Computed values

Si, nearest-neighbor Pt$_{Si}$–Al$_{Si}$ pair, spin-polarized, total moment 0 μB at charge state +1 and 1 μB at charge state 0 | DFT (r2SCAN) | total mass-weighted distortion ΔQ (+1/0): 2.22 amu^½ Å | maximum atomic displacement between charge states +1 and 0: 0.12 Å
MgO, Pd$_{Mg}$, spin-polarized, total moment 0 μB at charge state +2 and 1 μB at charge state +1 | DFT (r2SCAN) | total mass-weighted distortion ΔQ (+2/+1): 1.37 amu^½ Å | maximum atomic displacement between charge states +2 and +1: 0.19 Å
H interstitial near the Al$_2$O$_3$–Ge(001) interface, 0.0 Å inside a-Al$_2$O$_3$, from interface 2, the lower Ge(001)/a-Al$_2$O$_3$ interface, bonded to 1 O in the +1 charge state and to 1 Ge in the -1 state | hybrid DFT (HSE06) (remark: one site in one model; one charge is only metastable; its depth differs with its charge; this method missed its lab check; includes rebonding) | mass-weighted distortion ΔQ (+1/-1): 6.8 amu^½ Å
alpha-Al$_2$O$_3$, Te$_{O}$, spin-polarized, total moment 0 μB at charge state 0 and 1 μB at charge state -1 | hybrid DFT (HSE06) (remark: one charge is never the lowest (negative U)) | total mass-weighted distortion ΔQ (0/-1): 6.90 amu^½ Å | maximum atomic displacement between charge states 0 and -1: 0.83 Å
monoclinic HfO$_2$, nearest-neighbor H$_{i}$–Ti$_{Hf}$ pair, M$_{tot}$ = 0 μ_B at q = -1, M$_{tot}$ = 1 μ_B at q = -2, metastable state at q = -1 | DFT (r2SCAN) (remark: one charge is never the lowest (negative U); the pair isn't bound at some charges) | total mass-weighted distortion ΔQ (-1/-2): 1.60 amu^½ Å | maximum atomic displacement between charge states -1 and -2: 0.13 Å
O interstitial near the amorphous HfO$_2$/amorphous In$_2$O$_3$ interface, amorphous In$_2$O$_3$ layer, 6.9 Å away from interface 1, bonded to 2 oxygen when the charge is +2 and to 4 indium when it is -2 | hybrid DFT (HSE06) (remark: one site in one model; the glass itself may hold the carrier; its depth differs with its charge; this method missed its lab check; includes rebonding) | mass-weighted distortion ΔQ (0/-2): 26.1 amu^½ Å
GaP, Mo$_{Ga}$, spin-polarized, total moment 2 μB at charge state +1 and 1 μB at charge state 0 | hybrid DFT (HSE06) | total mass-weighted distortion ΔQ (+1/0): 1.02 amu^½ Å | maximum atomic displacement between charge states +1 and 0: 0.03 Å
interstitial O near the a-SiO$_2$/a-InGaZnO$_4$ interface in structure model 2, d = 0.4 Å from interface 2 into a-SiO$_2$, bonding: 2 O (q = +2), 1 Si + 2 Zn (q = -2) | hybrid DFT (HSE06) (remark: one site in one model; this method missed its lab check; includes rebonding) | mass-weighted distortion ΔQ (+2/+1): 13.3 amu^½ Å
fluorite CaF$_2$, La$_{Ca}$, spin-polarized, total moment 0 μB at charge state +1 and 1 μB at charge state 0 | HISS | total mass-weighted distortion ΔQ (+1/0): 2.70 amu^½ Å | maximum atomic displacement between charge states +1 and 0: 0.18 Å
interstitial C near the interface of nitrided SiO2 on 4H-SiC(11-20), 0.9 Å into the 4H-SiC from interface 2, bonded to 1 C + 2 Si at charge +2, bonded to 4 Si at charge -2 | hybrid DFT (HSE06) (remark: one site in one model; the defect moves or rebonds away from this site; not converged with the cell's size; this method missed its lab check; includes rebonding) | mass-weighted distortion ΔQ (0/-2): 8.8 amu^½ Å
4H-SiC (space group P63mc), Mg on Si's site next to a vacancy of Si, on the quasi-cubic site of Si and the quasi-cubic site of Si, net spin 0 μB at charge 0 and 1 μB at charge -1, in a metastable form at charge 0 | HISS (remark: the same atoms are lower as another defect; may be a broken-symmetry spin state) | total mass-weighted distortion ΔQ (0/-1): 1.00 amu^½ Å | maximum atomic displacement between charge states 0 and -1: 0.13 Å
OZn, P$_{O}$, spin-polarized, total moment 1 μB at charge state 0 and 0 μB at charge state -1 | hybrid DFT (HSE06) | total mass-weighted distortion ΔQ (0/-1): 2.56 amu^½ Å | maximum atomic displacement between charge states 0 and -1: 0.13 Å
bixbyite In2O3 (space group Ia-3), vacancy of In next to interstitial F, on the In site with 6 O neighbours at a mean 2.19 Å, net spin 1 μB at charge -1 and 0 μB at charge -2 | HISS (remark: one charge is never the lowest (negative U); the same atoms are lower as another defect; it has rearranged away from the named sites) | total mass-weighted distortion ΔQ (-1/-2): 13.70 amu^½ Å | maximum atomic displacement between charge states -1 and -2: 2.18 Å
cubic diamond (C), Re$_{C}$, spin-polarized, total moment 1 μB at charge state 0 and 0 μB at charge state -1 | hybrid DFT (HSE06) | total mass-weighted distortion ΔQ (0/-1): 0.19 amu^½ Å | maximum atomic displacement between charge states 0 and -1: 0.01 Å
zinc-blende GaAs (space group F-43m), interstitial Au, net spin 1 μB at charge 0 and 0 μB at charge -1, in a metastable form at charge -1 | hybrid DFT (HSE06) (remark: one charge is never the lowest (negative U)) | total mass-weighted distortion ΔQ (0/-1): 7.08 amu^½ Å | maximum atomic displacement between charge states 0 and -1: 0.46 Å
diamond-cubic Ge (space group Fd-3m), vacancy of Ge next to interstitial Li, net spin 1 μB at charge -2 and 0 μB at charge -3 | DD-r²SCAN | total mass-weighted distortion ΔQ (-2/-3): 3.11 amu^½ Å | maximum atomic displacement between charge states -2 and -3: 0.28 Å